Simulation summary

1. amorphous multicomponent oxide with In, Ga and Zn cations in a mole ratio of 1:3:2, O atom (of those within 4 Å) whose 1s level changes most at an O vacancy (charge 0): r2SCAN with half a core hole (remark: such values missed their lab check; a learned potential made the glass; some sites include a lasting rearrangement of the glass) onset of the O K-edge absorption (where the cross-section reaches 0.25 Mb, with 1 eV broadening, calibrated to ZnO's measured peak, mean over 32 sites) 532.19 eV, onset of the O K-edge absorption (where the cross-section reaches 0.25 Mb, with 1 eV broadening, calibrated to ZnO's measured peak, lowest of 32 sites) 531.34 eV, onset of the O K-edge absorption (where the cross-section reaches 0.25 Mb, with 1 eV broadening, calibrated to ZnO's measured peak, highest of 32 sites) 533.04 eV, scatter (1σ) of the onset of the O K-edge absorption (over 32 sites) 0.45 eV, onset of the O K-edge absorption (where the cross-section reaches 0.25 Mb, with 1 eV broadening, calibrated to ZnO's measured peak, mean over the 10 sites where it's bonded to 2 Ga and 1 Zn) 532.36 eV, onset of the O K-edge absorption (where the cross-section reaches 0.25 Mb, with 1 eV broadening, calibrated to ZnO's measured peak, mean over the 5 sites where it's bonded to 1 Ga and 3 Zn) 532.03 eV
2. reaction Cu(P(CH3)3)(Cp)* + O* → Cu(P(CH3)3)* + cyclo[CH(O)CHCHCHCH]* on Cu(111): r2SCAN+rVV10//rev-vdW-DF2 (remark: this method puts whole depositions too far uphill) reaction energy (each species adsorbed separately) 0.50 eV
3. gas-phase ligand exchange between TaH2(CH3O)3 and SiH4 to form TaH3(CH3O)2 and SiH3OCH3: ωB97M-V on a saddle from the learned potential OrbMol-v2 (remark: not checked against measurements; DFT didn't confirm this saddle) transition-state electronic energy relative to the separated reactants (singlet path) 9.4 kJ/mol
4. amorphous Ga-Zn mixed oxide with a molar Ga-to-Zn ratio of 2:1, O atom (neighbours Ga at 1.82 Å (which has 4 O), Ga at 1.94 Å (4 O), Ga at 1.95 Å (4 O); 1.69 Å from the defect) at an O vacancy (charge +2; the missing O was bonded to 2 Ga and 1 Zn; nearest metals Ga at 1.9 Å, Ga at 2.1 Å, Zn at 2.5 Å, Ga at 3.4 Å and Ga at 3.5 Å), 1 eV line broadening, absolute energy scale set by the measured peak of ZnO: r2SCAN with a full core hole (remark: not checked against measurements; a learned potential made the glass) peak cross-section of the O K-edge absorption (1st of 3 peaks) 1.72 Mb, peak cross-section of the O K-edge absorption (2nd of 3 peaks) 0.80 Mb, peak cross-section of the O K-edge absorption (3rd of 3 peaks) 0.54 Mb
5. wurtzite GaN in P63mc, Li on Ga's site next to interstitial H, in its lowest form at each charge: HSEsol (remark: not checked against measurements) lowest principal value of the elastic dipole (positive if it expands the crystal) (charge +1, Fermi level at the valence band top) 6.4 eV, middle principal value of the elastic dipole (positive if it expands the crystal) (charge +1, Fermi level at the valence band top) 7.4 eV, highest principal value of the elastic dipole (positive if it expands the crystal) (charge +1, Fermi level at the valence band top) 8.4 eV
6. O_i defect in amorphous Ga-Zn oxide, cation ratio Ga:Zn = 1:2, where the defect of charge 0 is a peroxide species, first O coordinated to Ga at 1.86 Å and Zn at 2.09 Å, second to Zn at 1.91 and 2.12 Å, E_F at the bottom of the conduction band, with respect to 1/2 O2: HSE06 (remark: a learned potential made the glass; not checked against measurements, and a related check on crystals missed; a single hole may be bound too weakly; one site in one model; includes a lasting rearrangement of the glass; a lower form of another sort isn't counted) formation energy (charge -1) 0.15 eV
7. Si0.5Ge0.5(001) channel strained to Si with HfO2/SiO2 as gate dielectric, Si atom (bonded to 1 F at 1.60 Å, 1 O at 1.65 Å, 1 Si at 2.32 Å and 1 Ge at 2.33 Å; bonded to the added F; 0.8 Å into the Si0.5Ge0.5 from the Si0.5Ge0.5/SiO2 interface at the channel's upper face) at a Si dangling bond (backed by one Ge, one O and one Si) with added F (charge 0; 0.2 Å into the Si0.5Ge0.5 from the Si0.5Ge0.5/SiO2 interface at the channel's upper face) in a stack: PBEsol ΔSCF on HSE06 geometries (remark: atoms' shifts narrowly missed their lab check; one small model of the interface; the alloy is an ordered stand-in; the frozen core made Si's shifts 12% too large in test molecules) core-level Si 2p binding-energy shift (relative to the same atom without the defect) 0.85 eV, initial-state part of the Si 2p shift (relative to the same atom without the defect) 0.71 eV, final-state (screening) part of the Si 2p shift (relative to the same atom without the defect) 0.14 eV
8. pristine Al(111), ordered monolayer of the phosphonic acid C12H27O3P (R-PO(OH)2 → RPO3* + H2, R = dodecyl), areal density 3.63 nm⁻², 1-molecule supercell: optB88-vdW on rev-vdW-DF2 geometries (remark: not checked against measurements; noisy by about 0.05 eV) work function of the uncoated surface 4.23 eV
9. amorphous multicomponent oxide with In, Ga and Zn cations in a mole ratio of 2:3:1, O atom (bonded to 1 In, 1 Ga and 2 Zn; 3.20 Å from the defect) at an O vacancy with one H 3.9 Å away (charge -1; as H on metal; the missing O was bonded to 1 In, 2 Ga and 1 Zn; the metals nearest to the vacant site are Zn at 1.5 Å, Ga at 1.8 Å, Ga at 2.1 Å, Zn at 2.6 Å and In at 3.6 Å): r²SCAN (remark: such values missed their lab check; a learned potential made the glass; metals trap two of the electrons, and in HSE06 such forms are almost never as stable as charge +1) quadrupole coupling C_Q of ¹⁷O 4.57 MHz, field-gradient asymmetry η 0.73
10. diamond (carbon), complex formed by substitutional Be and substitutional Si, most favourable atomic arrangement for each defect charge: r²SCAN (remark: the pair may not be bound) relaxation volume (charge -2, Fermi level at the valence band top) 12.8 Å³, relaxation volume (charge -2, Fermi level at the conduction band bottom) 11.1 Å³, slope of the formation energy with tensile biaxial strain in the (001) plane (charge -2, Fermi level at the valence band top) -642 meV/%, slope of the formation energy with tensile strain under uniaxial stress along [110] (charge -2, Fermi level at the valence band top, minimum over orientations) -327 meV/%, slope of the formation energy with tensile strain under uniaxial stress along [110] (charge -2, Fermi level at the valence band top, maximum over orientations) -307 meV/%
11. a-InGaZnO4 surface at a coverage of 6.9 OH/nm², band of the bend of OH bonded to In and Zn (the higher in wavenumber of 2 such; one mode per cell) at the reacting site after the step O-H* + O-SiH2(NEt2)* → (O)2SiH2* + HNEt2 (earlier: SiH2(NEt2)2 binds at O-H and loses NEt2 as HNEt2), cell covering 1.2 square nanometres: rev-vdW-DF2 (remark: not checked against measurements; one small patch, and a learned potential made the glass; the product may have lower forms) infrared intensity (per cell, field normal to the surface) 0.4 km/mol
12. rock-salt magnesium monoxide, Al interstitial defect, defects of charge +1 at 1 × 10²⁰ cm⁻³, no scattering by free electrons or holes: PBEsol (partly with r2SCAN force constants) + T-matrix and Boltzmann transport (remark: the same calculation in r2SCAN missed its lab check on dopants that give free carriers; the defect's scattering is probably a little low) reduction of the lattice thermal conductivity at 300 K 45 %, added thermal resistivity at 300 K 15 m K/kW
13. intact Si-O bond near the interface of HfO2/SiO2 on Si-strained Si0.75Ge0.25(001), 1.7 Å into the amorphous SiO2 from interface 1, the upper (001) face of Si0.75Ge0.25 against SiO2, total charge 0, reaction: among the atoms of Si-O + H2O, a step that breaks Hf-O and O-H and forms O-H and Si-O: r²SCAN (remark: one path at one site in one model; an end point may not be fully relaxed; not checked against measurements) reaction energy (final less initial state) 2.39 eV
14. Si dangling bond back-bonded to two N and one O near the Si2N2O/Si(001) interface, 3.5 Å into the amorphous Si2N2O from interface 1, total charge 0, reaction: Si• + HF → Si-F + H: HSE06 (remark: one path at one site in one model; an end point may not be fully relaxed; not checked against measurements) reaction energy from separated reactants to separated products -0.65 eV
15. Rh segregated to the coincidence interface between Mo(001) and TiN(001), one impurity atom per 0.79 nm², near-coincidence match of 8:9 surface cells, in-plane rotation 45°, misfit accommodated by straining TiN -0.7% and -0.7%: r²SCAN (remark: this method missed its lab check; an idealized interface, with no sites tried inside the TiN) Rice-Wang change in the work of separation per solute atom (negative if embrittling) (solute on the TiN fracture surface) 3.99 eV, change in the work of separation per area (solute on the TiN fracture surface) 0.81 J/m²
16. a-Al2O3 surface, OH coverage 7.2 nm⁻², reaction O-H* + WF6 → O-WF5* + HF (first ligand exchange), cell cross-section 1.11 nm² parallel to the surface: rev-vdW-DF2//r2SCAN+rVV10 (remark: r2SCAN+rVV10 missed its lab check on barriers; one patch of a glass that a learned potential made; other bonds change too) activation barrier (from the adsorbed state) 0.29 eV, transition-state energy (relative to the separated reactants) -0.71 eV, reverse barrier (from the adsorbed products) 0.50 eV, overall barrier (largest rise from any state to a later one, desorption included) 0.57 eV
17. ZB indium monophosphide, complex formed by an O dopant on a P site and a H interstitial defect, charge +1, spin 1/2, about C3v symmetry, nucleus: O with 1 H at 0.99 Å and 3 In at 2.39 to 2.41 Å, part of the defect, 0.99 Å from the atom with the most spin: r2SCAN on HSE06 geometries (remark: this charge is never the stable one) quadrupole coupling eQVzz/h of ¹⁷O -4.09 MHz, net spin on the atom (in its Voronoi cell) 0.069 electrons
18. monoclinic hafnium(IV) oxide in P21/c, complex formed by a Lu dopant on a Hf site and a Zr dopant on a Hf site, charge 0, spin 1/2, about C1 symmetry, nucleus: O with 3 Hf at 2.04 to 2.20 Å, 2.69 Å from the atom with the most spin: r2SCAN on HSE06 geometries quadrupole coupling eQVzz/h of ¹⁷O -1.73 MHz, net spin on the atom (in its Voronoi cell) 0.078 electrons
19. amorphous Ga-Zn mixed oxide with a molar Ga-to-Zn ratio of 1:1, Zn atom (bonded to 4 O; 3.02 Å from the defect) at an O vacancy (charge 0; the missing O was bonded to 3 Ga; nearest metals Ga at 1.6 Å, Ga at 1.7 Å, Ga at 2.4 Å, Zn at 3.0 Å and Zn at 3.4 Å): r²SCAN (remark: such values missed their lab check; a learned potential made the glass) quadrupole coupling C_Q of ⁶⁷Zn 19.8 MHz, field-gradient asymmetry η 0.32
20. rhombohedral yttrium oxide fluoride in R-3m, Ca dopant on an Y site: r2SCAN with HSE06 band edges + a polaron self-interaction correction (remark: the host's gap may be too narrow; the carriers probably lie mostly on the host's atoms; this method missed its lab check) transition level above valence band (0/-1) 1.55 eV, transition level below conduction band (0/-1) 5.08 eV
21. pristine Ta(110), ordered monolayer of the carboxylic acid C12H24O2 (R-COOH → RCOO* + ½ H2, R = undecyl), areal density 3.72 nm⁻², 2-molecule supercell: rev-vdW-DF2 (remark: not checked against measurements) work function of the uncoated surface 5.06 eV
22. α-cristobalite SiO2(101) with a single-silanol density of 4.9 nm⁻², band of the Si-O stretch of OH bonded to Si (mixed with the motion of the slab's own bonds; one mode per cell) at the reacting site before the step O-HfCl3* + H2Se → O-HfCl2(SeH)* + HCl (earlier: HfCl4 binds at O-H and loses Cl as HCl), cell covering 1.6 square nanometres: r2SCAN+rVV10 mean length of the stretching bonds 1.619 Å, Cartesian force constant between the bond's two atoms (along the bond) 27.7 eV/Å², share of the named motion in the band 64 %
23. zinc-blende ZnS in F-43m, Ge dopant on a Zn site, charge 0, atom: S with 3 Zn at 2.31 to 2.32 Å and 1 Ge at 2.57 Å, 2.6 Å from the defect: r2SCAN ΔSCF (remark: such values missed their lab check, which had only other elements) core-level S 2p binding-energy shift (relative to the perfect crystal) -0.41 eV, initial-state part of the S 2p shift (relative to the perfect crystal) -0.15 eV, final-state (screening) part of the S 2p shift (relative to the perfect crystal) -0.26 eV
24. amorphous In-Ga mixed oxide with a molar In-to-Ga ratio of 3:1, In atom (bonded to 6 O; 2.82 Å from the defect) at interstitial H (charge +1; as a hydroxyl; nearest metals In at 2.4 Å, In at 2.6 Å, In at 2.6 Å, In at 2.8 Å and In at 2.9 Å): r²SCAN (remark: not checked against measurements; a learned potential made the glass; without the cell's charged background, about 0.2 eV higher per unit of positive charge; with the core hole its sign may differ) initial-state In 1s binding-energy shift (relative to its element's mean in the defect-free film) 0.21 eV, initial-state In 1s binding-energy shift (relative to the same atom without the defect) 0.23 eV
25. Ga2O3 with an amorphous structure, O atom (bonded to 3 Ga; 3.79 Å from the defect) at an O vacancy holding one H (charge +1; as H on metal; the missing O was bonded to 3 Ga; nearest metals Ga at 1.6 Å, Ga at 2.8 Å, Ga at 3.0 Å, Ga at 3.1 Å and Ga at 3.3 Å): LAK on r2SCAN geometries (remark: such values missed their lab check; a learned potential made the glass) quadrupole coupling C_Q of ¹⁷O 3.53 MHz
26. amorphous multicomponent oxide with In, Ga and Zn cations in a mole ratio of 3:2:1, Ga atom (bonded to 5 O; 3.60 Å from the defect) at an O vacancy holding two H (charge 0; as two H on metals; the missing O was bonded to 2 In and 1 Ga; nearest metals Ga at 2.0 Å, In at 2.0 Å, In at 2.2 Å, Ga at 3.2 Å and Ga at 3.4 Å): LAK on r2SCAN geometries (remark: such values missed their lab check; a learned potential made the glass) quadrupole coupling C_Q of ⁷¹Ga 17.7 MHz
27. Al2Sc in Fd-3m, free-standing 0.62 nm diameter [110] nanowire, 9 atoms per repeat, as Al6Sc3: r²SCAN share of the bulk's bonds lost in the ideal cut (bonds of up to 3.76 Å) 47 %, share of undercoordinated atoms in the ideal cut 100 %
28. diamond cubic Si in Fd-3m, S on Si's site next to Se on Si's site, in its lowest form at each charge: HSE06 lowest principal value of the elastic dipole (positive if it expands the crystal) (charge +2, Fermi level at the valence band top) -2.2 eV, middle principal value of the elastic dipole (positive if it expands the crystal) (charge +2, Fermi level at the valence band top) -2.2 eV, highest principal value of the elastic dipole (positive if it expands the crystal) (charge +2, Fermi level at the valence band top) 15.8 eV
29. surface reaction HI(a) → H(a) + I(a) over Al-terminated Al3Ta(110) precovered by I at 6.5 per nm², 1.4 nm² of surface per periodic cell: rev-vdW-DF2 (remark: this method missed its lab check on clean surfaces' barriers; the layer has a lower arrangement that the search missed) activation barrier from the adsorbed reactant 0.67 eV, energy of the transition state relative to the gas-phase reactant 0.40 eV
30. Ru(PF3)5* → Ru(PF3)4* + PF3* on Ru(0001) precovered with 2.5 I atoms/nm², 1.59 nm² of surface per periodic cell: harmonic transition-state theory on optB88-vdW//rev-vdW-DF2 (remark: the same calculation in rev-vdW-DF2 missed its lab check on clean surfaces' barriers; an adsorbed state may be short-lived; the layer rearranges into a lower form than its reference; the layer has a lower arrangement that the search missed; the search may have missed a lower arrangement of the layer; the saddle is mainly another motion than the bond's breaking; further bonds break past the saddle) log10 of the backward rate constant in s⁻¹ (300 °C, per site at unit coverages) -16.5
31. substitutional Sn on an Ga site near the amorphous HfO2/amorphous InGa3Zn2O8 interface, z = 0.4 Å into a-InGa3Zn2O8 (z = 0 at interface 2), bonding neighbors: 4 O: HSE06 (remark: one site in one model; one charge is only metastable; the glass itself may hold the carrier; this method missed its lab check; includes rebonding) vertical level above valence band of amorphous InGa3Zn2O8 (charge 0 to +1) 1.86 eV, relaxation energy after the vertical transition (charge 0 to +1) 1.52 eV, mass-weighted displacement ΔQ between the charge states (+1/0) 4.2 amu^½ Å
32. product complex for the gas-phase ligand-exchange reaction TiHBr3 + SiH4 → TiH2Br2 + SiH3Br, 2S+1 = 1: ωB97M-V//ωB97X-D3(BJ) (remark: not checked against measurements) enthalpy at 298 K relative to the separated reactants 63.9 kJ/mol